When a free-standing (010) film of 6 cation layers cut from brookite (Pbca) TiO2 (indexed on a 9.2 × 5.4 × 5.1 Å cell, with 5 H2O taken up on each face per 47 Å² cell) is calculated with r²SCAN on r²SCAN+rVV10 geometries (remark: not checked against measurements; these methods wrongly put other TiO2 phases below rutile), the formation energy from bulk rutile (P42/mnm) and free H2O molecules at 0 K is -169.0 meV per cation and the relative energy of the corresponding bulk phase (bulk rutile, P42/mnm, taken as zero) is -28.7 meV per cation. When the aqueous cleavage of the W-O bond of WO2(OH)-OWO2OH (a cluster model of WO3) by water (helped by NH3) (3 further explicit waters, etchant at 1 mol/L, hydrolysis) is calculated with LC-ωPBE-D3(BJ)/SMD//B3LYP-D4 (remark: this method missed its lab check; includes the metal's uptake of water; the metal may hold too few waters; forms with a further bridge, which can be much lower, were left out), the G_rel of the product complex (25 °C, reference: infinitely separated reactants) is -58.8 kJ/mol. When the gas-phase proton-transfer reaction MoO(CH3O)Cl3 + CH3OH → MoO(CH3O)2Cl2 + HCl is calculated with ωB97X-D3(BJ), the molar reaction entropy Δ_rS at T = 298 K and p = 1 bar is -32.0 J/(mol K) and the change in zero-point energy on reaction is -8.7 kJ/mol. When rhodium replacing aluminum in ordered In0.25Al0.75As [P-43m, #215] (alloy with an ordered atomic arrangement) is calculated with r²SCAN with HSE06 band edges, the maximum stable charge state is 2 e and the minimum stable charge state is -2 e.